Simulation summary

Calculations on Na₄Ni₃Pd₃ (Cm, monoclinic) with SOGGA yield a volume per atom of 18.3 A^3/atom. With r2SCAN+rVV10, we obtain for Zr₄C₃O (Cmmm, orthorhombic) a volume per atom of 12.8 A^3/atom. Calculations on ordered Ga₀.₆Al₀.₄P₀.₈Sb₀.₂ (R3m, rhombohedral) with TM (remark: doubtful: the cell isn't fully relaxed) yield a volume per atom of 21.6 A^3/atom. With GGA-PBEsol, we obtain for CsLiTa2O6 (Pmm2) a volume per atom of 13.2 A^3/atom. Calculations on LiGaTe2 (P3m1) with r2SCAN meta-GGA yield a volume per atom of 27.0 A^3/atom. With r2SCAN meta-GGA, we obtain for Cs2CaCl2I2 (I4/mmm) a volume per atom of 41.2 A^3/atom. With r2SCAN meta-GGA, we obtain for ordered In₀.₂Al₀.₈P₀.₄Sb₀.₆ (R3m, rhombohedral) (under 4 GPa) a volume per atom of 25.3 A^3/atom. Calculations on In2GaAsSb2 (P3m1) (-1.5% biaxial strain in the (0001) plane) with r2SCAN meta-GGA yield a volume per atom of 30.2 A^3/atom. With HSE06 hybrid DFT, we obtain for Ti₂PdSb₃ (P4̄m2, tetragonal) a volume per atom of 20.0 A^3/atom. With DFT-LDA, we obtain for TiSiO₄ (I4̄m2, tetragonal) a volume per atom of 20.3 A^3/atom. Calculations on RuNi (R-3m) with HISS yield a volume per atom of 11.9 A^3/atom. With GGA-PBEsol, we obtain for KAuC₂ (P4₂/mmc, tetragonal) (biaxial ε∥ = +1.2%, (001) plane) a volume per atom of 24.8 A^3/atom. With GGA-PBEsol, we obtain for CaGa₂S₃Se (P1, triclinic) a volume per atom of 23.1 A^3/atom. With PET-MAD-S 1.6 (machine-learned potential), we obtain for ordered AlP₀.₂₅As₀.₅Sb₀.₂₅ (R3m, rhombohedral) (uniaxially strained by +3% along [0001]) a volume per atom of 24.3 A^3/atom. Calculations on Ac₂YTl₃Te₆ (C2/m, monoclinic) with PET-MAD-S 1.6 (machine-learned potential) yield a volume per atom of 38.7 A^3/atom. Calculations on FeIr₂Al₃ (P4/mmm, tetragonal) with MACE-MPA-0 (machine-learned potential) yield a volume per atom of 13.0 A^3/atom. Calculations on RbScF₂BrCl (I4/mmm, tetragonal) with PET-MAD-S 1.6 (machine-learned potential) yield a volume per atom of 24.3 A^3/atom. Calculations on C₂F₄ (P2₁/c, monoclinic) (under 4 GPa) with r2SCAN+rVV10 yield a volume per atom of 10.0 A^3/atom. With GGA-PBEsol, we obtain for SnSi₄Ge₂C (Cm, monoclinic) a volume per atom of 19.0 A^3/atom. With PET-OMat-S (machine-learned potential), we obtain for Co₂InGe₂ (P3̄m1, trigonal) a volume per atom of 15.6 A^3/atom. With PET-MAD-S 1.6 (machine-learned potential), we obtain for HfTeH₂ (R3m, rhombohedral) a volume per atom of 14.1 A^3/atom. Calculations on BaMgZn2Ga2 (P-3m1) with r2SCAN+SOC yield a volume per atom of 22.1 A^3/atom. With PET-OMAD-S (machine-learned potential), we obtain for AgAu (Pmma, orthorhombic) a volume per atom of 16.8 A^3/atom. With GGA-PBEsol, we obtain for Be3HgS2Se2 (Fmm2) a volume per atom of 17.8 A^3/atom.